{"formula": "the gas-phase dissociative electron attachment e⁻ + TeO(OH) → Te(OH)⁻ + O", "xc": "B2GP-PLYP-D3(BJ)//ωB97X-D3(BJ)", "remark": "not checked against measurements", "thermochemical reaction threshold ΔE(0 K) [eV]": 2.05}
{"formula": "gas-phase dissociative electron attachment e⁻ + TiCp(NMe2) → TiCp + NMe2⁻", "xc": "PBE0-D3(BJ)//ωB97X-D3(BJ)", "remark": "not checked against measurements; a ground state's spin is unsure", "thermochemical reaction threshold ΔE(0 K) [eV]": 3.17}
{"formula": "the gas-phase dissociative electron attachment e⁻ + IrOF3 → IrOF2⁻ + F", "xc": "B2GP-PLYP-D3(BJ)//ωB97X-D3(BJ)", "remark": "not checked against measurements", "thermochemical reaction threshold ΔE(0 K) [eV]": 0.17}
{"formula": "the gas-phase dissociative ionization e⁻ + Si(O)Me2 → SiMe2⁺ + O + 2 e⁻", "xc": "CCSD(T)//ωB97X-D3(BJ)", "remark": "not checked against measurements", "thermochemical reaction threshold ΔE(0 K) [eV]": 14.39}
{"formula": "gas-phase dissociative electron attachment e⁻ + InMe2(OSiH3) → InMe2⁻ + SiH3O", "xc": "CCSD(T)//ωB97X-D3(BJ)", "remark": "not checked against measurements", "thermochemical reaction threshold ΔE(0 K) [eV]": 3.10}
{"formula": "reaction GeF₃(NH₂)(g) + e⁻ → GeF₃⁻(g) + NH₂(g)", "xc": "CCSD(T)//ωB97X-D3(BJ)", "remark": "not checked against measurements", "thermochemical reaction threshold ΔE(0 K) [eV]": 0.22}
{"formula": "gas-phase dissociative electron attachment e⁻ + SiH2(OEt) → SiH2⁻ + OEt", "xc": "ωB97M-V//ωB97X-D3(BJ)", "remark": "not checked against measurements; a structure keeps a stray imaginary mode", "thermochemical reaction threshold ΔE(0 K) [eV]": 2.57}
{"formula": "the gas-phase ion-pair formation e⁻ + TeH(CF3) → TeH⁻ + CF3⁺ + e⁻", "xc": "PBE0-D3(BJ)//ωB97X-D3(BJ)", "remark": "not checked against measurements", "thermochemical reaction threshold ΔE(0 K) [eV]": 9.18}
{"formula": "gas-phase dissociative electron attachment e⁻ + Zr(NH2)2(NMe2)2 → Zr(NH2)2(NMe2) + NMe2⁻", "xc": "r2SCAN-D4//ωB97X-D3(BJ)", "remark": "not checked against measurements", "thermochemical reaction threshold ΔE(0 K) [eV]": 3.06}
{"formula": "gas-phase electron-impact dissociative ionization e + WFCl → WF⁺ + Cl + 2e", "xc": "CCSD(T)//ωB97X-D3(BJ)", "remark": "not checked against measurements; a ground state's spin is unsure", "thermochemical reaction threshold ΔE(0 K) [eV]": 12.82}
{"formula": "the gas-phase ion-pair formation e⁻ + Ru(allyl)Br(CO) → Ru(allyl)(CO)⁺ + Br⁻ + e⁻", "xc": "B2GP-PLYP-D3(BJ)//ωB97X-D3(BJ)", "remark": "not checked against measurements", "thermochemical reaction threshold ΔE(0 K) [eV]": 7.37}
{"formula": "gas-phase WF₅⁺ production via e⁻ + WF₅(OH) → WF₅⁺ + OH + 2e⁻", "xc": "r2SCAN-D4//ωB97X-D3(BJ)", "remark": "not checked against measurements", "thermochemical reaction threshold ΔE(0 K) [eV]": 13.09}
{"formula": "gas-phase dissociative ionization e⁻ + Si(vinyl)Cl → SiCl + C2H3⁺ + 2 e⁻", "xc": "PBE0-D3(BJ)//ωB97X-D3(BJ)", "remark": "not checked against measurements", "thermochemical reaction threshold ΔE(0 K) [eV]": 12.20}
{"formula": "the gas-phase dissociative ionization e⁻ + MgFCl → MgCl + F⁺ + 2 e⁻", "xc": "ωB97M-V//ωB97X-D3(BJ)", "remark": "not checked against measurements", "thermochemical reaction threshold ΔE(0 K) [eV]": 23.42}
{"formula": "the gas-phase dissociative electron attachment e⁻ + SiMe(OEt)3 → Si(OEt)3 + CH3⁻", "xc": "PBE0-D3(BJ)//ωB97X-D3(BJ)", "remark": "not checked against measurements", "thermochemical reaction threshold ΔE(0 K) [eV]": 4.06}
{"formula": "the gas-phase ion-pair formation e⁻ + SiF2Cl2 → SiFCl2⁺ + F⁻ + e⁻", "xc": "CCSD(T)//ωB97X-D3(BJ)", "remark": "not checked against measurements", "thermochemical reaction threshold ΔE(0 K) [eV]": 11.61}
{"formula": "O-loss channel forming SeO₂⁻ in DEA to gaseous SeO₃", "xc": "B2GP-PLYP-D3(BJ)//ωB97X-D3(BJ)", "remark": "not checked against measurements", "thermochemical reaction threshold ΔE(0 K) [eV]": 0.11}
{"formula": "gas-phase dissociative ionization e⁻ + ZnMe2(NCMe) → ZnMe(NCMe)⁺ + CH3 + 2 e⁻", "case": "NCMe: acetonitrile", "xc": "ωB97M-V//ωB97X-D3(BJ)", "remark": "not checked against measurements", "thermochemical reaction threshold ΔE(0 K) [eV]": 7.94}
{"formula": "gas-phase MoF₂⁺ production via e⁻ + MoF₂(OH) → MoF₂⁺ + OH + 2e⁻", "xc": "ωB97M-V//ωB97X-D3(BJ)", "remark": "not checked against measurements", "thermochemical reaction threshold ΔE(0 K) [eV]": 13.09}
{"formula": "the gas-phase ion-pair formation e⁻ + AlCl(PH3) → AlCl⁻ + PH3⁺ + e⁻", "xc": "r2SCAN-D4//ωB97X-D3(BJ)", "remark": "not checked against measurements", "thermochemical reaction threshold ΔE(0 K) [eV]": 9.48}
{"formula": "the gas-phase dissociative ionization e⁻ + Mo(O)Et → MoEt + O⁺ + 2 e⁻", "xc": "r2SCAN-D4//ωB97X-D3(BJ)", "remark": "not checked against measurements", "thermochemical reaction threshold ΔE(0 K) [eV]": 19.85}
{"formula": "gas-phase dissociative electron attachment e⁻ + HfCp(NMe2)2 → HfCp(NMe2) + NMe2⁻", "xc": "ωB97M-V//ωB97X-D3(BJ)", "remark": "not checked against measurements; spin-contaminated", "thermochemical reaction threshold ΔE(0 K) [eV]": 3.41}
{"formula": "the gas-phase dissociative ionization e⁻ + C2F5COF → C2F5 + FCO⁺ + 2 e⁻", "case": "parent molecule: pentafluoropropionyl fluoride", "xc": "B2GP-PLYP-D3(BJ)//ωB97X-D3(BJ)", "remark": "this method's mean absolute error is over its lab check's limit", "thermochemical reaction threshold ΔE(0 K) [eV]": 12.92}
{"formula": "gas-phase dissociative electron attachment e⁻ + Ni(EtCp) → Ni + EtCp⁻", "xc": "PBE0-D3(BJ)//ωB97X-D3(BJ)", "remark": "not checked against measurements", "thermochemical reaction threshold ΔE(0 K) [eV]": 0.95}